First-principles data

With r2SCAN, we obtain for Sn impurity at the Ru(0001)/Ti(0001) CSL interface (on the Ru site 3.2 Å from the interface, 1 solute atom per 1.01 nm², 16:13 surface cell match, 13.9° rotation, Ti strained by 2.2% and 2.2%) (remark: not checked against measurements; an idealized interface, with no sites tried inside the Ti) a segregation energy from substitutional solution in bulk ruthenium (negative when the solute is bound) of -0.54 eV.
Calculations on Cl solute at the (11-24)[1-100] symmetrical tilt grain boundary in hcp Ru (ground-state interstitial site, Γ = 1/0.65 atoms/nm²) with r2SCAN (remark: this method missed its lab check) yield a segregation energy from substitutional solution in bulk ruthenium (negative when the solute is bound) of -1.22 eV.